HfMoAs4 [No. 8] was studied in r2SCAN meta-GGA, where its absorption cross section per unit volume of a small sphere in water from 400 to 700 nm equals 7.7 μm²/μm³ and its absorption cross section per unit volume of a small sphere in water from 700 to 1350 nm equals 2.5 μm²/μm³.
Rh4Sn3Te [Pm] was studied in r2SCAN meta-GGA, where its absorption cross section per unit volume of a small sphere in water from 400 to 700 nm equals 13 μm²/μm³ and its absorption cross section per unit volume of a small sphere in water from 700 to 1350 nm equals 3.9 μm²/μm³.
ordered Ag2In2.5Ga0.5 [No. 12] was studied in r2SCAN meta-GGA, where its absorption cross section per unit volume of a small sphere in water from 400 to 700 nm equals 7.5 μm²/μm³ and its absorption cross section per unit volume of a small sphere in water from 700 to 1350 nm equals 1.7 μm²/μm³.
SrGe5 [No. 74] was studied in r2SCAN meta-GGA, where its absorption cross section per unit volume of a small sphere in water from 400 to 700 nm equals 9.1 μm²/μm³ and its absorption cross section per unit volume of a small sphere in water from 700 to 1350 nm equals 3.1 μm²/μm³.
Within r2SCAN meta-GGA, CaCu2GeSi [I4mm] is found to have an absorption cross section per unit volume of a small sphere in water from 400 to 700 nm of 18 μm²/μm³ and an absorption cross section per unit volume of a small sphere in water from 700 to 1350 nm of 9.8 μm²/μm³.
Within r2SCAN meta-GGA, Mg2Ir3PdSi4 [No. 115] is found to have an absorption cross section per unit volume of a small sphere in water from 400 to 700 nm of 18 μm²/μm³ and an absorption cross section per unit volume of a small sphere in water from 700 to 1350 nm of 4.8 μm²/μm³.
Within r2SCAN meta-GGA, MgPd4P2 [No. 65] is found to have an absorption cross section per unit volume of a small sphere in water from 400 to 700 nm of 20 μm²/μm³ and an absorption cross section per unit volume of a small sphere in water from 700 to 1350 nm of 5.1 μm²/μm³.
Hf6IrGa2 [No. 189] was studied in r2SCAN meta-GGA, where its absorption cross section per unit volume of a small sphere in water from 400 to 700 nm equals 14 μm²/μm³ and its absorption cross section per unit volume of a small sphere in water from 700 to 1350 nm equals 5.7 μm²/μm³.
Pt2Sb [No. 36] was studied in r2SCAN meta-GGA, where its absorption cross section per unit volume of a small sphere in water from 400 to 700 nm equals 11 μm²/μm³ and its absorption cross section per unit volume of a small sphere in water from 700 to 1350 nm equals 3.3 μm²/μm³.
Within r2SCAN meta-GGA, Y2MgAg4Al3 [P-4m2] is found to have an absorption cross section per unit volume of a small sphere in water from 400 to 700 nm of 29 μm²/μm³ and an absorption cross section per unit volume of a small sphere in water from 700 to 1350 nm of 4.1 μm²/μm³.
Within r2SCAN meta-GGA, ZrRh6In5 [No. 65] is found to have an absorption cross section per unit volume of a small sphere in water from 400 to 700 nm of 14 μm²/μm³ and an absorption cross section per unit volume of a small sphere in water from 700 to 1350 nm of 5.4 μm²/μm³.
HfNbCu2Sn4 [No. 99] was studied in r2SCAN meta-GGA, where its absorption cross section per unit volume of a small sphere in water from 400 to 700 nm equals 11 μm²/μm³ and its absorption cross section per unit volume of a small sphere in water from 700 to 1350 nm equals 3.2 μm²/μm³.
TaMnFeIr [No. 216] was studied in r2SCAN meta-GGA, where its absorption cross section per unit volume of a small sphere in water from 400 to 700 nm equals 9.9 μm²/μm³ and its absorption cross section per unit volume of a small sphere in water from 700 to 1350 nm equals 3.7 μm²/μm³.
ZnIn4Ga [I422] was studied in r2SCAN meta-GGA, where its absorption cross section per unit volume of a small sphere in water from 400 to 700 nm equals 3.6 μm²/μm³ and its absorption cross section per unit volume of a small sphere in water from 700 to 1350 nm equals 0.96 μm²/μm³.
Y8P3OSe4 [No. 166] was studied in r2SCAN meta-GGA, where its absorption cross section per unit volume of a small sphere in water from 400 to 700 nm equals 20 μm²/μm³ and its absorption cross section per unit volume of a small sphere in water from 700 to 1350 nm equals 16 μm²/μm³.
Within r2SCAN meta-GGA, Nb2FeAu [P4/mmm] is found to have an absorption cross section per unit volume of a small sphere in water from 400 to 700 nm of 13 μm²/μm³ and an absorption cross section per unit volume of a small sphere in water from 700 to 1350 nm of 3.5 μm²/μm³.